{"formula": "gaseous NbCp(CO)4", "case": "at 10 Pa with 100 Pa N2 as the bath gas", "xc": "unimolecular rate theory on CCSD(T)//PBE0-D3(BJ)", "remark": "the same calculation in ωB97M-V missed its lab check on main-group rates; the fastest channel needs a change of spin, so may be far slower; a ground state's spin is unsure", "log10 of the upper limit to the total single-step unimolecular decomposition rate in s⁻¹ at 100 °C": -5.7, "log10 of the upper limit to the total single-step unimolecular decomposition rate in s⁻¹ at 200 °C": -0.1, "log10 of the upper limit to the total single-step unimolecular decomposition rate in s⁻¹ at 300 °C": 3.4, "log10 of the upper limit to the total single-step unimolecular decomposition rate in s⁻¹ at 400 °C": 5.3, "temperature at which the upper bound on the total single-step unimolecular decomposition rate constant reaches 0.01 s⁻¹ [°C]": 160}
{"formula": "gaseous Pt(CH2CHCH2)2", "case": "at 10 Pa with 100 Pa N2 as the bath gas", "xc": "unimolecular rate theory on CCSD(T)//PBE0-D3(BJ)", "remark": "the same calculation in ωB97M-V missed its lab check on main-group rates", "log10 of the upper limit to the total single-step unimolecular decomposition rate in s⁻¹ at 100 °C": -17.8, "log10 of the upper limit to the total single-step unimolecular decomposition rate in s⁻¹ at 200 °C": -9.8, "log10 of the upper limit to the total single-step unimolecular decomposition rate in s⁻¹ at 300 °C": -4.7, "log10 of the upper limit to the total single-step unimolecular decomposition rate in s⁻¹ at 400 °C": -1.0, "temperature at which the upper bound on the total single-step unimolecular decomposition rate constant reaches 0.01 s⁻¹ [°C]": 370}